Simulation summary

compound  symmetry  theory  remark  ΔH_mix relative to HfNAt (Pmmn) and HfNBr (Pmmn) [meV/atom]
Hf4N4At3Br  Fmm2, orthorhombic  optB88-vdW  doubtful: it includes the strain energy of another functional's geometry  -0.404